Calculated properties

Compound  Space group  Case  Method  Remark  Result
Ag3IrSr4  R-3m, #166  -  DFT-PBEsol  -  D(E) averaged from about 0.2 eV below to about 0.2 eV above EF 0.521 states/eV per atom; VRH shear modulus G 18.33 GPa; E_Hill 47.79 GPa; elastic modulus C11 64.79 GPa; elastic modulus C12 31.17 GPa; elastic modulus C13 24.46 GPa
AlFeCu2O4  P-3m1, #164  -  DFT-r2SCAN  -  mean atomic volume 10 Å³ per atom
CePdAs2  P4/nmm  -  DFT-HSE06  -  mean atomic volume 19 Å³ per atom
PtIr6  C2/m, #12  -  GFN1-xTB (tight binding)  -  bulk elastic modulus 197 GPa
Re7Fe  Fm-3m  on the lattice of Mn7Fe  WC  -  D(E) averaged from about 0.2 eV below to about 0.2 eV above EF 0.617 states/eV per atom; largest local magnetic moment (spin contribution) 0.000 Bohr magnetons
Al2Ga2NP3  Cm, #8  -  DFT-HSE06  -  lattice parameter a 12.21 Å; b-axis length 3.663 Å; unit cell dimension c 6.369 Å; crystal density 3.560 g/cc; average nearest-neighbor distance 2.145 Å; β (conventional cell) 100.5 °
Pd2Co2Fe3Mn  Amm2, #38  pressure: 15 GPa  SOGGA11  doubtful  D(E) averaged from about 0.2 eV below to about 0.2 eV above EF 1.111 states/eV per atom; degree of spin polarisation around EF 1.28 %; largest local magnetic moment (spin contribution) 2.291 Bohr magnetons
Sn3TiSSe7  P3m1, #156  under biaxial strain of +1.5% in the (0001) plane  HSE06+D3  -  εzz (z normal to the (0001) plane) -1.058 %
Ti6CoPt  I4/mmm  +2% biaxial strain in the (001) plane, other dimensions held  DFT-HSE06  -  energy relative to the unstrained structure 13.11 meV per atom; average in-plane stress (σxx + σyy)/2 (tensile > 0) 6.533 GPa
Ni8N  Fm-3m  spins ferromagnetic  DFT-PBEsol  -  mean atomic volume 10 Å³ per atom
CoScBC  Pmc2_1, #26  -  r2SCAN+rVV10  -  formation energy from the elements -0.4 eV atom⁻¹
Nb2HfSi2C5  R3m, #160  -  PET-OMAD-S (machine-learned potential)  -  bulk elastic modulus 185 GPa